Computed values

DFT (r2SCAN) gives V3Al7 (C2/m) an average QTAIM charge of V of 0.14 e and an average QTAIM charge of Al of -0.06 e.
DFT (r2SCAN) predicts that potassium tetrahydroborate (R3̄m) has an electron DOS effective mass of 1.4 m₀, an effective DOS Nc (T = 300 K) of 4.3e+19 per cm³, an energy distance from the lowest conduction band to the next of 1.17 eV, a hole eff. mass of 4.9 m₀, a DOS effective mass m*_DOS (holes) of 6.5 m₀ and a 300 K effective density of valence-band states NV of 4.2e+20 per cm³.
DFT (r2SCAN) gives SrAu₄Ga₂Sn (R3̄m) a D(EF) with spin-orbit interaction of 0.28 per eV per atom.
DFT (r2SCAN) gives Tl₂Ti₂O₇ (C2/m) a conduction-band effective mass at 20° from the a axis of 0.46 m₀, an electron effective mass in a direction tilted 20 degrees from the perpendicular to the ab plane of 1.3 m₀ and an effective electron mass in the b direction of 1.3 m₀.
r2SCAN+rVV10 gives CsBiSn2Br8 (P-1) a theoretical VBM–CBM gap of 2.20 eV.
DFT (r2SCAN) gives Ca4IrGa12 (Im-3m) a first-neighbor distance r(Ir–Ga) of 2.52 Å, a distance between nearest gallium atoms of 2.83 Å and a first-neighbor distance r(Ca–Ga) of 3.06 Å.
DFT (r2SCAN) predicts that strontium magnesium tungstate (I4/m) has a Vzz(Sr) of -3.43 ×10²¹ V/m², an EFG asymmetry parameter η at the Sr site of 0.00, a magnitude of the Sr quadrupole coupling constant of 25.3 MHz, a highest pure quadrupole resonance frequency of strontium of 4.22 MHz, a Vzz(Mg) of 0.086 ×10²¹ V/m² and an EFG asymmetry parameter η at the Mg site of 0.00.
DFT (r2SCAN) predicts that SrPdZnSi₂ (I4̄m2) has a distance between nearest silicon atoms of 2.42 Å, a first-neighbor distance r(Pd–Si) of 2.52 Å, a first-neighbor distance r(Zn–Si) of 2.52 Å and a first-neighbor distance r(Sr–Si) of 3.24 Å.
DFT (r2SCAN) predicts that UIrB₃ (P6₃/mmc) has a U atomic magnetic moment μ(U) of 1.28 μ_B and an Ir atomic magnetic moment μ(Ir) of 0.06 μ_B.
r2SCAN+rVV10 gives NiH₃IO₆·6H₂O (Pc) a depth of the opposite-spin VBM below the overall VBM of 0.30 eV and a spin splitting between the conduction band edges of 0.01 eV.
r2SCAN+rVV10 gives BaMgHgBi₂ (P3m1) a D(EF) with spin-orbit interaction of 0.05 per eV per atom.
DFT (r2SCAN) gives LaZr₂Pt₂ (I4/mmm) a worst-axis ρ0λ of 15.9 ×10⁻¹⁶ Ω m².
r2SCAN+rVV10 predicts that RuI₃Cl (Cmcm) has an electron DOS effective mass of 1.5 m₀, an effective DOS Nc (T = 300 K) of 4.7e+19 per cm³, a splitting between the lowest CB and the next like-spin CB of 0.00 eV, a hole eff. mass of 1.4 m₀, a DOS effective mass m*_DOS (holes) of 2.5 m₀ and a 300 K effective density of valence-band states NV of 9.9e+19 per cm³.
DFT (r2SCAN) gives K₂EuTa₅O₁₅ (Pbam) a formation energy per atom of -3.09 eV per atom.
r2SCAN+rVV10 predicts that Tl₂ThI₄Br₂ (C2/m) has a Tl 6s orbital occupancy per atom of 2.0, a DOS-weighted average of E − E_VBM over occupied Tl 6s states of -3.89 eV, a Tl 6p orbital occupancy per atom of 0.8, a Th 6d orbital occupancy per atom of 2.2, a Th 5f orbital occupancy per atom of 0.6 and a DOS-weighted average of E − E_VBM over occupied Th 5f states of -0.92 eV.
DFT (r2SCAN) predicts that Sc2CoCu (P4/mmm) has a bulk modulus of 97 GPa.